DFT results

| crystal | symmetry | case | functional | remark | result |
|---|---|---|---|---|---|
| cubic indium arsenide | F-43m, No. 216 | H incorporated on the As sublattice (H_As), uncharged, H shifted off its lattice site, akin to an interstitial next to a vacancy, 1E20 defects per cm³ | HSE06 (partly with r2SCAN force constants) + T-matrix and Boltzmann transport | the same calculation in r2SCAN missed its lab check; from a small supercell, whose images affect the defect strongly | phonon thermal conductivity at 300 K with mean free paths limited to 20 nm by boundary scattering 2.32 W m-1 K-1; phonon thermal conductivity at 300 K with mean free paths limited to 100 nm by boundary scattering 3.90 W m-1 K-1; phonon thermal conductivity at 300 K with mean free paths limited to 1000 nm by boundary scattering 6.50 W m-1 K-1 |
| ZnInGaO4 | R3m | vacancy on O's site, ordered model, (1 Ga + 3 In)-coordinated O site, charge +2, no free-carrier scattering, 1e20 defects/cm³ | HSE06 (partly with r2SCAN force constants) + T-matrix and Boltzmann transport | the same calculation in r2SCAN missed its lab check on dopants that give free carriers; the defect's scattering is probably a little low; the real, disordered material conducts heat much less well; a lower structure may have been missed; this charge state may not be the stable one | lattice contribution to the thermal conductivity in the c direction at 300 K 15.5 W m-1 K-1 |
| 4H-silicon carbide | - | Ga incorporated on the C sublattice (Ga_C), 4H crystal, h site of the C sublattice, uncharged defect, spin 2S = 1, mean over all directions | PBEsol (partly with r2SCAN force constants) + T-matrix and Boltzmann transport | the same calculation in r2SCAN missed its lab check; leaves out scattering by the defect's spin or reorientation; rough, as it's largely extrapolated to long waves; rough, as its electronic state depends on the k-points; sensitive to a small gap between the defect's levels | lattice thermal conductivity κL (300 K, 1e21 defects/cm³) 42.6 W m-1 K-1 |
| β-gallium oxide | - | Au incorporated on the Ga sublattice (Au_Ga), Ga(oct) site, charge state 0, directional average | HSE06 (partly with r2SCAN force constants) + T-matrix and Boltzmann transport | the same calculation in r2SCAN missed its lab check | κL at 300 K with 1 × 10¹⁷ defects/cm³ 16.2 W m-1 K-1; κ_lat(300 K) at a defect concentration of 1×10¹⁸ cm⁻³ 16.2 W m-1 K-1; lattice thermal conductivity at 300 K for a defect concentration of 1 × 10¹⁹ cm⁻³ 15.8 W m-1 K-1; phonon thermal conductivity at 300 K and a defect density of 1 × 10²⁰ cm⁻³ 13.3 W m-1 K-1; lattice thermal conductivity κL (300 K, 1e21 defects/cm³) 7.39 W m-1 K-1 |
| wurtzite InN | P63mc | C on N's site, neutral, 1 unpaired electron, 1e20 defects/cm³ | r2SCAN + T-matrix and Boltzmann transport | this method missed its lab check; leaves out scattering by the defect's spin or reorientation; rough, as its electronic state depends on the k-points; sensitive to a small gap between the defect's levels | 300 K lattice thermal conductivity k⊥c 53.2 W m-1 K-1; lattice contribution to the thermal conductivity in the c direction at 300 K 62.6 W m-1 K-1 |
| wurtzite ZnO | P63mc | interstitial Mg, charge +2, no free-carrier scattering, 1e20 defects/cm³ | HSE06 (partly with r2SCAN force constants) + T-matrix and Boltzmann transport | the same calculation in r2SCAN missed its lab check on dopants that give free carriers; the defect's scattering is probably a little low; rough, as an atom is too loosely held to be harmonic | 300 K lattice thermal conductivity k⊥c 31.0 W m-1 K-1; lattice contribution to the thermal conductivity in the c direction at 300 K 26.4 W m-1 K-1 |
| zinc-blende indium phosphide | - | Ni incorporated on the In sublattice (Ni_In), charge state -1, 2 unpaired electrons, free-carrier scattering neglected, defect concentration 1 × 10²⁰ cm⁻³ | r2SCAN + T-matrix and Boltzmann transport | this method missed its lab check on dopants that give free carriers; the defect's scattering is probably a little low; leaves out scattering by the defect's spin or reorientation | lattice thermal conductivity at 300 K with defect scattering from force-constant changes only 19.5 W m-1 K-1 |
| diamond-cubic Ge | Fd-3m | interstitial Cr, charge +1, 5 unpaired electrons, no free-carrier scattering, 1e20 defects/cm³ | HSE06 (partly with r2SCAN force constants) + T-matrix and Boltzmann transport | the same calculation in r2SCAN missed its lab check on dopants that give free carriers; leaves out scattering by the defect's spin or reorientation | phonon thermal conductivity at 300 K with mean free paths limited to 20 nm by boundary scattering 7.07 W m-1 K-1; phonon thermal conductivity at 300 K with mean free paths limited to 100 nm by boundary scattering 13.9 W m-1 K-1; phonon thermal conductivity at 300 K with mean free paths limited to 1000 nm by boundary scattering 24.3 W m-1 K-1 |
| wurtzite aluminum nitride | - | Ru interstitial (Ru_i), q = +2, w/o free-carrier scattering, directional avg. | PBEsol (partly with r2SCAN force constants) + T-matrix and Boltzmann transport | the same calculation in r2SCAN missed its lab check on dopants that give free carriers; the defect's scattering is probably a little low | κL at 300 K with 1 × 10¹⁷ defects/cm³ 312 W m-1 K-1; κ_lat(300 K) at a defect concentration of 1×10¹⁸ cm⁻³ 303 W m-1 K-1; lattice thermal conductivity at 300 K for a defect concentration of 1 × 10¹⁹ cm⁻³ 243 W m-1 K-1; phonon thermal conductivity at 300 K and a defect density of 1 × 10²⁰ cm⁻³ 106 W m-1 K-1; lattice thermal conductivity κL (300 K, 1e21 defects/cm³) 30.2 W m-1 K-1 |
| B3 aluminum antimonide | - | Hf incorporated on the Al sublattice (Hf_Al), q = +1, defect density 1×10²⁰ cm⁻³, without phonon-carrier scattering | PBEsol (partly with r2SCAN force constants) + T-matrix and Boltzmann transport | the same calculation in r2SCAN missed its lab check on dopants that give free carriers; the defect's scattering is probably a little low | phonon thermal conductivity at 300 K with mean free paths limited to 20 nm by boundary scattering 3.42 W m-1 K-1; phonon thermal conductivity at 300 K with mean free paths limited to 100 nm by boundary scattering 6.16 W m-1 K-1; phonon thermal conductivity at 300 K with mean free paths limited to 1000 nm by boundary scattering 9.76 W m-1 K-1 |
| α-gallium nitride | - | Nb incorporated on the Ga sublattice (Nb_Ga), defect charge +1, spin moment 1 μB, n_def = 1×10²⁰ cm⁻³, scattering by free carriers excluded, direction-averaged | HSE06 (partly with r2SCAN force constants) + T-matrix and Boltzmann transport | the same calculation in r2SCAN missed its lab check on dopants that give free carriers; the defect's scattering is probably a little low; leaves out scattering by the defect's spin or reorientation; from a small supercell, whose images affect the defect strongly | lattice thermal conductivity at 300 K with defect scattering from force-constant changes only 112 W m-1 K-1 |
| wurtzite beryllium oxide | P63mc, No. 186 | As incorporated on the O sublattice (As_O), charge state q = 0, spin S = 1/2, defect density 1×10²⁰ cm⁻³ | PBEsol (partly with r2SCAN force constants) + T-matrix and Boltzmann transport | the same calculation in r2SCAN missed its lab check; leaves out scattering by the defect's spin or reorientation; from a small supercell, whose images affect the defect strongly; rough, as an atom is too loosely held to be harmonic | 300 K lattice thermal conductivity k⊥c 98.3 W m-1 K-1; lattice contribution to the thermal conductivity in the c direction at 300 K 117 W m-1 K-1 |
| zinc-blende GeSi | - | Rh incorporated on the Ge sublattice (Rh_Ge), ordered structure, neutral charge state with 1 unpaired electron | HSE06 (partly with r2SCAN force constants) + T-matrix and Boltzmann transport | the same calculation in r2SCAN missed its lab check; leaves out scattering by the defect's spin or reorientation; rough, as its electronic state depends on the k-points; the real, disordered material conducts heat much less well | κL at 300 K with 1 × 10¹⁷ defects/cm³ 129 W m-1 K-1; κ_lat(300 K) at a defect concentration of 1×10¹⁸ cm⁻³ 115 W m-1 K-1; lattice thermal conductivity at 300 K for a defect concentration of 1 × 10¹⁹ cm⁻³ 77.8 W m-1 K-1; phonon thermal conductivity at 300 K and a defect density of 1 × 10²⁰ cm⁻³ 29.8 W m-1 K-1; lattice thermal conductivity κL (300 K, 1e21 defects/cm³) 7.19 W m-1 K-1 |
| bixbyite In2O3 | Ia-3 | Ni on In's site, S6-symmetric In site, charge -1, 2 unpaired electrons, no free-carrier scattering, 1e20 defects/cm³ | HSE06 (partly with r2SCAN force constants) + T-matrix and Boltzmann transport | the same calculation in r2SCAN missed its lab check on dopants that give free carriers; the defect's scattering is probably a little low; leaves out scattering by the defect's spin or reorientation | lattice thermal conductivity at 300 K with defect scattering from force-constant changes only 12.5 W m-1 K-1 |
| corundum (alumina) | - | Si interstitial (Si_i), q = +2, w/o free-carrier scattering, directional avg. | r2SCAN + T-matrix and Boltzmann transport | this method missed its lab check on dopants that give free carriers; the defect's scattering is probably a little low | κL at 300 K with 1 × 10¹⁷ defects/cm³ 39.5 W m-1 K-1; κ_lat(300 K) at a defect concentration of 1×10¹⁸ cm⁻³ 39.2 W m-1 K-1; lattice thermal conductivity at 300 K for a defect concentration of 1 × 10¹⁹ cm⁻³ 36.7 W m-1 K-1; phonon thermal conductivity at 300 K and a defect density of 1 × 10²⁰ cm⁻³ 25.6 W m-1 K-1; lattice thermal conductivity κL (300 K, 1e21 defects/cm³) 11.8 W m-1 K-1 |
| c-silicon | - | N interstitial (N_i), q = -1, defect density 1×10²⁰ cm⁻³, without phonon-carrier scattering | r2SCAN + T-matrix and Boltzmann transport | this method missed its lab check on dopants that give free carriers; rough, as an atom is too loosely held to be harmonic; its structure depends on the supercell's size | phonon thermal conductivity at 300 K including only the defect's force-constant perturbation and not its mass 107 W m-1 K-1 |